Computed values

* reaction Rh(acac)3* → Rh(CH3C(O)CHC(CH2)O)(acac)2* + H* on Rh(111) precovered with 5.7 CO per nm², 1.57 nm² cell, acac: acetylacetonate: harmonic transition-state theory on RPBE//rev-vdW-DF2 (remark: may be too fast, as any rise to the separated fragments isn't counted; the reactant is unbound in this method, so this means little) log10 of the forward rate constant in s⁻¹ (200 °C) 9.6, log10 of the forward rate constant in s⁻¹ (300 °C) 10.2, log10 of the forward rate constant in s⁻¹ (400 °C) 10.6
* NH3* → NH2* + H* on Ir(111) at a MeCp precoverage of 1.9 nm⁻², 1.61 nm² cell: harmonic transition-state theory on optB88-vdW//rev-vdW-DF2 (remark: the same calculation in rev-vdW-DF2 missed its lab check on clean surfaces' barriers) log10 of the forward rate constant in s⁻¹ (200 °C) 4.0, log10 of the forward rate constant in s⁻¹ (300 °C) 5.5, log10 of the forward rate constant in s⁻¹ (400 °C) 6.6, log10 of the backward rate constant in s⁻¹ (300 °C, per site at unit coverages) 6.9
* dissociation of adsorbed BO into adsorbed B and O on Si-terminated NbSi2(10-12): harmonic transition-state theory on RPBE//rev-vdW-DF2 log10 of the forward rate constant in s⁻¹ (200 °C) 6.0, log10 of the forward rate constant in s⁻¹ (300 °C) 7.2, log10 of the forward rate constant in s⁻¹ (400 °C) 8.0
* reaction Ta(N(CH3)2)3(NH)* → Ta(N(CH3)2)2(NH)* + N(CH3)2* on N-terminated ε-TaN(10-11): harmonic transition-state theory on RPBE//rev-vdW-DF2 (remark: no saddle was found on the path) log10 of the forward rate constant in s⁻¹ (200 °C) 9.9, log10 of the forward rate constant in s⁻¹ (300 °C) 10.7, log10 of the forward rate constant in s⁻¹ (400 °C) 11.3, log10 of the backward rate constant in s⁻¹ (300 °C, per site at unit coverages) -0.2
* dissociation of adsorbed AlClF2 into adsorbed AlF2 and an adsorbed Cl atom on Al-terminated γ-TiAl(110): harmonic transition-state theory on rev-vdW-DF2 (remark: this method missed its lab check on barriers) log10 of the forward rate constant in s⁻¹ (200 °C) 7.9, log10 of the forward rate constant in s⁻¹ (300 °C) 8.8, log10 of the forward rate constant in s⁻¹ (400 °C) 9.4, log10 of the backward rate constant in s⁻¹ (300 °C, per site at unit coverages) 11.9, log10 of the reaction probability per collision from the gas (300 °C) 0.0
* reaction Co(Me-amd)* → Co(CH3NC(CH3)NCH2)* + H* on Al/Co-terminated CoAl(110), Me-amd: N,N'-dimethylacetamidinate: harmonic transition-state theory on r²SCAN+rVV10//rev-vdW-DF2 (remark: the same calculation in rev-vdW-DF2 missed its lab check on barriers; the energy of spin polarization is rev-vdW-DF2's; the slab's lower magnetic state isn't used) log10 of the forward rate constant in s⁻¹ (200 °C) 11.5, log10 of the forward rate constant in s⁻¹ (300 °C) 11.8, log10 of the forward rate constant in s⁻¹ (400 °C) 12.0
* reaction Al(dmap)(CH3)2* → Al(CH3)2* + dmap* on Al/Ni-terminated NiAl(110), dmap: 1-dimethylamino-2-propoxide: harmonic transition-state theory on r²SCAN+rVV10//rev-vdW-DF2 (remark: the same calculation in rev-vdW-DF2 missed its lab check on barriers; DFT didn't follow the whole path) log10 of the forward rate constant in s⁻¹ (200 °C) 0.9, log10 of the forward rate constant in s⁻¹ (300 °C) 3.2, log10 of the forward rate constant in s⁻¹ (400 °C) 4.8, log10 of the backward rate constant in s⁻¹ (300 °C, per site at unit coverages) 4.4, log10 of the reaction probability per collision from the gas (300 °C) -2.2
* CH3CHCH2(ads) → CH3CHCH(ads) + H(ads) on Ni-terminated δ-Ni2Si(100) (axes b < a < c): harmonic transition-state theory on optB88-vdW//rev-vdW-DF2 (remark: the same calculation in rev-vdW-DF2 missed its lab check on barriers) log10 of the forward rate constant in s⁻¹ (200 °C) 3.3, log10 of the forward rate constant in s⁻¹ (300 °C) 5.0, log10 of the forward rate constant in s⁻¹ (400 °C) 6.1, log10 of the backward rate constant in s⁻¹ (300 °C, per site at unit coverages) 8.9, log10 of the reaction probability per collision from the gas (300 °C) -0.7
* surface reaction SiCl2* → SiCl* + Cl* on the Si-terminated PtSi(011) surface (axes b < a < c): harmonic transition-state theory on optB88-vdW//rev-vdW-DF2 (remark: the same calculation in rev-vdW-DF2 missed its lab check on barriers) log10 of the forward rate constant in s⁻¹ (200 °C) 8.5, log10 of the forward rate constant in s⁻¹ (300 °C) 9.2, log10 of the forward rate constant in s⁻¹ (400 °C) 9.8, log10 of the backward rate constant in s⁻¹ (300 °C, per site at unit coverages) 5.3, log10 of the reaction probability per collision from the gas (300 °C) 0.0
* CH3N* → CH2N* + H* on Si-terminated HfSi(210) (b < c < a): harmonic transition-state theory on rev-vdW-DF2 (remark: this method missed its lab check on barriers) log10 of the forward rate constant in s⁻¹ (200 °C) 4.2, log10 of the forward rate constant in s⁻¹ (300 °C) 5.7, log10 of the forward rate constant in s⁻¹ (400 °C) 6.7, log10 of the backward rate constant in s⁻¹ (300 °C, per site at unit coverages) 10.0
* the reaction W(CH3)* → W* + CH3* on Si-terminated tetragonal WSi2(112): harmonic transition-state theory on RPBE//rev-vdW-DF2 (remark: the saddle has no imaginary mode on a rigid slab; an earlier saddle may be higher) log10 of the forward rate constant in s⁻¹ (200 °C) 6.5, log10 of the forward rate constant in s⁻¹ (300 °C) 7.4, log10 of the forward rate constant in s⁻¹ (400 °C) 8.0, log10 of the backward rate constant in s⁻¹ (300 °C, per site at unit coverages) 9.2
* bond scission in SiBr2Cl* yielding SiBr2* + Cl* on hexagonal MoSi2(10-11) terminated by Si atoms: harmonic transition-state theory on rev-vdW-DF2 (remark: this method missed its lab check on barriers; the surface itself rearranges) log10 of the forward rate constant in s⁻¹ (200 °C) 9.4, log10 of the forward rate constant in s⁻¹ (300 °C) 10.0, log10 of the forward rate constant in s⁻¹ (400 °C) 10.4, log10 of the backward rate constant in s⁻¹ (300 °C, per site at unit coverages) 2.7
* CH3CCH2* → CH3CCH* + H* on the Al-terminated Al3Ti(110) surface: harmonic transition-state theory on rev-vdW-DF2 (remark: this method missed its lab check on barriers) log10 of the forward rate constant in s⁻¹ (200 °C) 9.2, log10 of the forward rate constant in s⁻¹ (300 °C) 9.8, log10 of the forward rate constant in s⁻¹ (400 °C) 10.2, log10 of the backward rate constant in s⁻¹ (300 °C, per site at unit coverages) 7.4
* SiCl3I* → SiCl3* + I* on the Si-terminated CoSi2(111) surface: harmonic transition-state theory on RPBE//rev-vdW-DF2 (remark: the reactant is unbound in this method, so this means little) log10 of the forward rate constant in s⁻¹ (200 °C) 4.8, log10 of the forward rate constant in s⁻¹ (300 °C) 6.2, log10 of the forward rate constant in s⁻¹ (400 °C) 7.2
* decomposition of adsorbed CH3C(CH2)(CH3)NH2 to adsorbed CH3C(CH2)CH3 and adsorbed NH2 on N/Ti-terminated TiN(100): harmonic transition-state theory on RPBE//rev-vdW-DF2 log10 of the forward rate constant in s⁻¹ (200 °C) 6.6, log10 of the forward rate constant in s⁻¹ (300 °C) 8.0, log10 of the forward rate constant in s⁻¹ (400 °C) 8.9, log10 of the backward rate constant in s⁻¹ (300 °C, per site at unit coverages) 5.0
* the reaction Al(CH3)3* → Al(CH3)2* + CH3* on Al/Rh-terminated RhAl(110): harmonic transition-state theory on r²SCAN+rVV10//rev-vdW-DF2 (remark: the same calculation in rev-vdW-DF2 missed its lab check on barriers) log10 of the forward rate constant in s⁻¹ (200 °C) 13.0, log10 of the forward rate constant in s⁻¹ (300 °C) 13.1, log10 of the forward rate constant in s⁻¹ (400 °C) 13.1, log10 of the backward rate constant in s⁻¹ (300 °C, per site at unit coverages) 10.5, log10 of the reaction probability per collision from the gas (300 °C) 0.0
* the reaction CHCCH* → CHC* + CH* on Si-terminated TaSi2(10-12): harmonic transition-state theory on optB88-vdW//rev-vdW-DF2 (remark: the same calculation in rev-vdW-DF2 missed its lab check on barriers; the surface itself rearranges) log10 of the forward rate constant in s⁻¹ (200 °C) 1.0, log10 of the forward rate constant in s⁻¹ (300 °C) 3.1, log10 of the forward rate constant in s⁻¹ (400 °C) 4.6, log10 of the backward rate constant in s⁻¹ (300 °C, per site at unit coverages) 1.0
* reaction Mo((CH3)3CN)2(N(CH3)2)* → Mo((CH3)3CN)(N(CH3)2)* + (CH3)3CN* on Mo/N-terminated β-Mo2N(001): harmonic transition-state theory on RPBE//rev-vdW-DF2 (remark: the program warned about an electronic state; the barrier may be too low, as DFT didn't follow the whole path) log10 of the forward rate constant in s⁻¹ (200 °C) 1.7, log10 of the forward rate constant in s⁻¹ (300 °C) 3.8, log10 of the forward rate constant in s⁻¹ (400 °C) 5.2, log10 of the backward rate constant in s⁻¹ (300 °C, per site at unit coverages) 1.5
* elementary step *Al(CH3CH(CH2)CH3)Br → *Al(CH3CH(CH2)CH3) + *Br on the Al termination of Al3Ta(110): harmonic transition-state theory on rev-vdW-DF2 (remark: this method missed its lab check on barriers) log10 of the forward rate constant in s⁻¹ (200 °C) 8.4, log10 of the forward rate constant in s⁻¹ (300 °C) 9.1, log10 of the forward rate constant in s⁻¹ (400 °C) 9.6, log10 of the backward rate constant in s⁻¹ (300 °C, per site at unit coverages) 12.3
* *CH4 → *CH3 + *H over Mo(321): harmonic transition-state theory on rev-vdW-DF2 (remark: this method missed its lab check on barriers) log10 of the forward rate constant in s⁻¹ (200 °C) 7.4, log10 of the forward rate constant in s⁻¹ (300 °C) 8.1, log10 of the forward rate constant in s⁻¹ (400 °C) 8.7, log10 of the backward rate constant in s⁻¹ (300 °C, per site at unit coverages) 0.5, log10 of the reaction probability per collision from the gas (300 °C) -3.9
* conversion of adsorbed CH3CH2C(O)CHCHCHCH and adsorbed oxygen into adsorbed CH3CH2C(O)CHCHCHC and adsorbed OH on Ru(0001): harmonic transition-state theory on optB88-vdW//rev-vdW-DF2 (remark: the same calculation in rev-vdW-DF2 missed its lab check on barriers) log10 of the forward rate constant in s⁻¹ (200 °C, per site at unit coverages) -2.1, log10 of the forward rate constant in s⁻¹ (300 °C, per site at unit coverages) 0.6, log10 of the forward rate constant in s⁻¹ (400 °C, per site at unit coverages) 2.5, log10 of the backward rate constant in s⁻¹ (300 °C, per site at unit coverages) 3.9
* reaction Cu(dmap)* + H* → Cu* + Hdmap* on Al-terminated θ-CuAl2(001), Hdmap: 1-dimethylamino-2-propanol, dmap: 1-dimethylamino-2-propoxide: harmonic transition-state theory on optB88-vdW//rev-vdW-DF2 (remark: the same calculation in rev-vdW-DF2 missed its lab check on barriers; the saddle is only one stage's, and another may be higher; DFT didn't follow the whole path) log10 of the forward rate constant in s⁻¹ (200 °C, per site at unit coverages) -5.9, log10 of the forward rate constant in s⁻¹ (300 °C, per site at unit coverages) -2.5, log10 of the forward rate constant in s⁻¹ (400 °C, per site at unit coverages) -0.1
* the reaction RuO3(OH)* → RuO4* + H* on Al-terminated RuAl(100): harmonic transition-state theory on rev-vdW-DF2 (remark: this method missed its lab check on barriers) log10 of the forward rate constant in s⁻¹ (200 °C) -0.6, log10 of the forward rate constant in s⁻¹ (300 °C) 1.7, log10 of the forward rate constant in s⁻¹ (400 °C) 3.3
* SiCl2CH3* → SiClCH3* + Cl* on Si-terminated TiSi(210) (b < c < a): harmonic transition-state theory on rev-vdW-DF2 (remark: this method missed its lab check on barriers) log10 of the forward rate constant in s⁻¹ (200 °C) 11.8, log10 of the forward rate constant in s⁻¹ (300 °C) 12.1, log10 of the forward rate constant in s⁻¹ (400 °C) 12.2, log10 of the backward rate constant in s⁻¹ (300 °C, per site at unit coverages) 11.7
* CH2CH* ⟶ C2H2* + H* dissociation on the mixed Ru/Si-terminated (110) facet of RuSi (CsCl type): harmonic transition-state theory on rev-vdW-DF2 (remark: this method missed its lab check on barriers) log10 of the forward rate constant in s⁻¹ (200 °C) 5.1, log10 of the forward rate constant in s⁻¹ (300 °C) 6.5, log10 of the forward rate constant in s⁻¹ (400 °C) 7.5, log10 of the backward rate constant in s⁻¹ (300 °C, per site at unit coverages) 9.9
* reaction (Cp)* → CHCHCHCHCH* on Ni/Si-terminated NiSi(010) (axes b < a < c): harmonic transition-state theory on rev-vdW-DF2 (remark: this method missed its lab check on barriers; the barrier may be too low, as DFT didn't follow the whole path) log10 of the forward rate constant in s⁻¹ (200 °C) 0.5, log10 of the forward rate constant in s⁻¹ (300 °C) 2.7, log10 of the forward rate constant in s⁻¹ (400 °C) 4.3
* reaction C2* → 2 C* on Si-terminated C49-TiSi2(021) (axes a < c < b): harmonic transition-state theory on optB88-vdW//rev-vdW-DF2 (remark: the same calculation in rev-vdW-DF2 missed its lab check on barriers) log10 of the forward rate constant in s⁻¹ (200 °C) 4.9, log10 of the forward rate constant in s⁻¹ (300 °C) 6.4, log10 of the forward rate constant in s⁻¹ (400 °C) 7.5, log10 of the backward rate constant in s⁻¹ (300 °C, per site at unit coverages) -2.6
* reaction Hf(N(CH3)2)2(NH2)* → Hf(N(CH3)2)(NH2)* + N(CH3)2* on Hf/N-terminated HfN(100): harmonic transition-state theory on RPBE//rev-vdW-DF2 (remark: the program warned about an electronic state) log10 of the forward rate constant in s⁻¹ (200 °C) 5.5, log10 of the forward rate constant in s⁻¹ (300 °C) 6.9, log10 of the forward rate constant in s⁻¹ (400 °C) 7.8, log10 of the backward rate constant in s⁻¹ (300 °C, per site at unit coverages) 2.8
* SiI2OH* → SiIOH* + I* on the Si-terminated Mo3Si(110) surface: harmonic transition-state theory on r²SCAN+rVV10//rev-vdW-DF2 (remark: the same calculation in rev-vdW-DF2 missed its lab check on barriers) log10 of the forward rate constant in s⁻¹ (200 °C) 10.7, log10 of the forward rate constant in s⁻¹ (300 °C) 11.0, log10 of the forward rate constant in s⁻¹ (400 °C) 11.2, log10 of the backward rate constant in s⁻¹ (300 °C, per site at unit coverages) 11.5
* CH3C(O)CHCCH2* → CH3C(CH)O* + CH2C* on Si-terminated NiSi2(111): harmonic transition-state theory on optB88-vdW//rev-vdW-DF2 (remark: the same calculation in rev-vdW-DF2 missed its lab check on barriers) log10 of the forward rate constant in s⁻¹ (200 °C) -1.4, log10 of the forward rate constant in s⁻¹ (300 °C) 1.2, log10 of the forward rate constant in s⁻¹ (400 °C) 3.0, log10 of the backward rate constant in s⁻¹ (300 °C, per site at unit coverages) 5.5, log10 of the reaction probability per collision from the gas (300 °C) 0.0
* CHOH* dissociation into CH* and OH* on Co(0001): harmonic transition-state theory on rev-vdW-DF2 (remark: this method missed its lab check on barriers) log10 of the forward rate constant in s⁻¹ (200 °C) 6.9, log10 of the forward rate constant in s⁻¹ (300 °C) 8.0, log10 of the forward rate constant in s⁻¹ (400 °C) 8.8, log10 of the backward rate constant in s⁻¹ (300 °C, per site at unit coverages) -0.6